| Formula | Symmetry | System | Method | Remark | Result |
|---|---|---|---|---|---|
| SnZn₂CuSr | #44 | - | r²SCAN+rVV10+SOC | - | E_f -0.3 eV atom⁻¹ |
| Al₂RuNb | #123 | - | DFT (r2SCAN) | - | calculated band gap Eg 0.0 eV |
| Sn₃Zn₄GeN₈ | #1 | - | optPBE-vdW | - | calculated lowest direct bandgap 0.634 eV |
| Al₂Sr₃P₄ | #15 | - | DFT-PBEsol | - | calculated band gap Eg 1.2 eV |
| SiN₂ | #205 | [110] axis strained by +1.5%, remaining dimensions unchanged | hybrid DFT (HSE06) | - | calculated lowest direct bandgap 7.134 eV |
| NiAlGe | F-43m | at 16 GPa | hybrid DFT (HSE06) | - | DOS near EF (about ±0.2 eV) 0.252 states/eV per atom; avg. Fermi velocity vF 11.60 10⁵ m/s |
| HgZnS₂ | #31 | - | PET-OMAD-S (machine-learned potential) | - | transverse acoustic velocity vT in polycrystalline form 1.658 km s⁻¹; ΘD (elastic) 195.2 K |
| SnInAlSrO₆ | #146 | - | mBJ | doubtful | hole effective mass (harmonic mean over directions) 3.220 m₀ |
| CaZn2Ge2 | C2/m | on the lattice of SrZn2Ge2 | DFT (r2SCAN) | - | DOS near EF (about ±0.2 eV) 0.107 states/eV per atom; ρ × λ (directional average) 93.97 10⁻¹⁶ Ω m² |
| InMoTaC | #164 | - | DFT (LDA) | - | E_f -0.3 eV atom⁻¹ |
| Na2SiSO6 | R3 | - | DFT-PBEsol | - | lowest zone-centre optic mode frequency (negative when imaginary) 205.9 cm-1; average electronic part of the relative permittivity 3.008; static refractive index n(0) averaged over directions 1.734; optical anisotropy Δn (ne − no) -0.152 |
| Y₂SeO₅ | #39 | - | rVV10 | - | average volume per atom 15 Å^3/atom |
| GeSi₃ | #115 | - | OFR2 | - | calculated band gap Eg 0.5 eV |
| L11 PtCu | R-3m | +3% biaxial strain in the (11-20) plane | hybrid DFT (HSE06) | - | DOS near EF (about ±0.2 eV) 0.315 states/eV per atom; avg. Fermi velocity vF 10.44 10⁵ m/s; strain-induced change in total energy 27.68 meV atom⁻¹; avg. in-plane stress (+ = tension) 10.28 GPa |
| AlGaB₂P₄ | #38 | biaxial ε∥ = -3%, (001) plane | DFT-PBEsol | - | strain-induced change in total energy 20.29 meV atom⁻¹; avg. in-plane stress (+ = tension) -7.206 GPa |
| Pt₂TaMg | #123 | - | DFT (LDA) | - | DOS near EF (about ±0.2 eV) 0.345 states/eV per atom; avg. Fermi velocity vF 6.914 10⁵ m/s |